{"compound": "Ca4PuH10", "space_group": "R-3m, No. 166", "method": "r2SCAN", "resistivity times mean free path along worst axis [×10⁻¹⁶ Ω m²]": 734, "spin polarisation of current [%]": 1}
{"compound": "Hf3Pt12Sn", "space_group": "P4/mmm, No. 123", "method": "r2SCAN", "interband ε2 (3 eV)": 26, "interband ε2 (5 eV)": 10}
{"compound": "Sc2IBr2", "space_group": "C2/m", "method": "HSE06", "calculated least direct gap [eV]": 1.18, "calculated band gap with spin-orbit coupling [eV]": 0.95, "calculated least direct gap with spin-orbit coupling [eV]": 1.18}
{"compound": "RbLiBi2Mo4O16", "space_group": "C2/c, No. 15", "method": "r2SCAN", "field gradient Vzz (Rb) [×10²¹ V/m²]": -5.88, "field gradient's asymmetry (Rb)": 0.84, "quadrupole coupling size (Rb) [MHz]": 19.0, "highest NQR line (Rb) [MHz]": 10.6, "field gradient Vzz (Li) [×10²¹ V/m²]": 0.143, "field gradient's asymmetry (Li)": 0.38}
{"compound": "Bi2AlSe4Br", "space_group": "C2/m, No. 12", "method": "r²SCAN+rVV10", "volume [Å³ per atom]": 26}
{"compound": "CaPt3As", "space_group": "P4/nmm", "method": "r2SCAN", "mean Bader charge (Ca) [e]": 1.47, "mean Bader charge (Pt) [e]": -0.52, "mean Bader charge (As) [e]": 0.08}
{"compound": "CaY3Ir8", "space_group": "R3m, No. 160", "method": "r2SCAN", "unscreened plasma energy of free electrons [eV]": 3.02, "lowest plasmon [eV]": 12.63, "plasmonic quality −ε1/ε2 at 633 nm": 0.38, "sunlight absorbed by an opaque piece [%]": 33, "daylight through a 10 nm film [%]": 13, "width of hyperbolic range [eV]": 0.00}
{"compound": "NaBiP4O12", "space_group": "P2_1/c, No. 14", "method": "r2SCAN", "field gradient Vzz (Na) [×10²¹ V/m²]": 0.70, "field gradient's asymmetry (Na)": 0.51, "quadrupole coupling size (Na) [MHz]": 1.77, "highest NQR line (Na) [MHz]": 0.922, "field gradient Vzz (Bi) [×10²¹ V/m²]": -10.5, "field gradient's asymmetry (Bi)": 0.64}
{"compound": "Mo2O2(PO4)(P2O7)", "space_group": "P-1, No. 2", "method": "r²SCAN+U", "calculated band gap [eV]": 0.9}
{"compound": "Cs2Rb3TlCl6", "space_group": "C2/m, No. 12", "method": "r²SCAN+rVV10", "hole mass (along b) [m_e]": 6.2, "hole mass (at 13° from c) [m_e]": 6.9, "hole mass (at 13° from the normal to the bc plane) [m_e]": 15}
{"compound": "Cs4TlCl6", "space_group": "R-3", "method": "r²SCAN+rVV10", "mean Bader charge (Cs) [e]": 0.86, "mean Bader charge (Tl) [e]": 1.02, "mean Bader charge (Cl) [e]": -0.75}
{"compound": "Hf3FePt12", "space_group": "P4/mmm, No. 123", "method": "r2SCAN", "nearest neighbours (Fe–Pt) [Å]": 2.77, "nearest neighbours (Pt–Pt) [Å]": 2.77, "nearest neighbours (Hf–Pt) [Å]": 2.79}
{"compound": "lithium zinc nitride (LiZnN)", "space_group": "F-43m, No. 216", "method": "r2SCAN", "electron density of states mass [m_e]": 0.15, "effective density of conduction states at 300 K [per cm³]": 1.4e+18, "hole mass [m_e]": 0.87, "hole density of states mass [m_e]": 2.6, "effective density of valence states at 300 K [per cm³]": 1.1e+20, "distance to the next valence band [eV]": 0.00}
{"compound": "LaAu5In", "space_group": "P4/nmm, No. 129", "method": "r2SCAN", "interband ε2 (0.5 eV)": 65, "interband ε2 (0.75 eV)": 44, "interband ε2 (1 eV)": 35, "interband ε2 (1.25 eV)": 26, "interband ε2 (1.5 eV)": 24, "interband ε2 (2 eV)": 23}
{"compound": "Ca2Pd4GaSn3", "space_group": "P-4m2", "method": "r2SCAN", "interband ε2 (3 eV)": 4.3, "interband ε2 (5 eV)": 6.3}
{"compound": "In5Te", "space_group": "Cmmm, No. 65", "method": "r2SCAN", "reflectance (450 nm) [%]": 73, "reflectance (550 nm) [%]": 73, "reflectance (633 nm) [%]": 75, "reflectance (650 nm) [%]": 75}